Calculated properties

Calculations on a substrate-free HfO₂ film 6 cation layers thick, cut parallel to the (1̄11) plane of the monoclinic P21/c crystal (bare, defects per 44 Å²: 2 Lu on Hf and 1 V_O, dopant position: cation layer 2 (surface = 1)) with r²SCAN+rVV10 (remark: not checked against measurements) yield a solution energy (taking up bixbyite Lu2O3 and giving off monoclinic HfO2) of 0.599 eV per Lu and a Δ(E_vac,near − E_vac,far) on doping (faces near to and far from the dopants) of -0.17 eV.